Computed values

thermal Rh ALD on a Rh(211) surface with MeCpRh(CHD) as precursor followed by O2 and finally H2, doses: 10 Pa for 2 s then 100 Pa for 10 s then 100 Pa for 10 s, with 5 s purges, chd: 1,3-cyclohexadiene by a mean-field microkinetic model on rev-vdW-DF2 (worse than guessing on published processes) (remark: this model missed its lab check; every site acts as a step edge in the model; the precursor already loosens a ligand as it lands; the model has no sink for the precursor's carbon, so any that stays limits growth; rests on which adsorbates are assumed to crowd each other; the precursor may go on decomposing, so the real window may end far lower; the film may be impure; by-products leave only because the model's crowding weakens their binding; the window has gaps) → bottom of the ALD process temperature window, scan of 50–400 °C 100 °C
thermal ALD of Ir on Ir(111) from Ir(hfac)(CO)2, then H2O2, doses: 10 Pa for 2 s then 100 Pa for 10 s, with 5 s purges, hfac: hexafluoroacetylacetonate by a mean-field microkinetic model on optB88-vdW//rev-vdW-DF2 (worse than guessing on published processes) (remark: this model missed its lab check; the model has no sink for the precursor's carbon, so any that stays limits growth) → bottom of the ALD process temperature window, scan of 50–400 °C 250 °C
thermal ALD of nickel on Ni(111) from bis(ethylcyclopentadienyl)nickel(II), then O2, doses: 10 Pa for 2 s then 100 Pa for 10 s, with 5 s purges by a mean-field microkinetic model on r2SCAN+rVV10//rev-vdW-DF2 (worse than guessing on published processes) (remark: this model missed its lab check; the growth of metal is probably false, as such processes give oxides; the model has no sink for the precursor's carbon, so any that stays limits growth; saturation is unsure, as dense layers rebuild the surface) → bottom of the ALD process temperature window, scan of 50–400 °C 225 °C